Simulation summary

Task: estimate the PET-MAD-S 1.6 (machine-learned potential) result for orthorhombic Ge3PbTi8 in Imm2, #44 (at 5 GPa).
Answer: volume 15.9 Å³ per atom